1. an As vacancy near the interface of Al2O3 on As-terminated In0.5Ga0.5As(001), 3.8 Å into the In0.5Ga0.5As from interface 1, the upper As-terminated (001) face of In0.5Ga0.5As against Al2O3, at a site bonded to 2 Ga + 2 In: HSE06 (remark: one site in one model; a metastable level; the defect moves or rebonds away from this site; includes a wider rearrangement of the stack; not converged with the cell's size; this method missed its lab check; includes rebonding) vertical level above valence band of In0.5Ga0.5As (charge -2 to -3) 0.87 eV, relaxation energy after the vertical transition (charge -2 to -3) 0.56 eV, vertical level above valence band of In0.5Ga0.5As (charge -3 to -2) 0.07 eV, relaxation energy after the vertical transition (charge -3 to -2) 0.24 eV, mass-weighted displacement ΔQ between the charge states (-2/-3) 37.3 amu^½ Å
2. near-interface V_Ga, fully strained (pseudomorphic) In0.5Ga0.5As on InP(001), In0.5Ga0.5As side of interface 1, depth 8.1 Å, 4 As first neighbours: HSE06 (remark: one site in one model; one charge is only metastable; the defect moves or rebonds away from this site; not converged with the cell's size; this method missed its lab check) vertical level above valence band of In0.5Ga0.5As (charge +1 to 0) 1.25 eV, relaxation energy after the vertical transition (charge +1 to 0) 0.31 eV, vertical level above valence band of In0.5Ga0.5As (charge 0 to +1) 0.56 eV, relaxation energy after the vertical transition (charge 0 to +1) 0.37 eV, mass-weighted displacement ΔQ between the charge states (+1/0) 5.6 amu^½ Å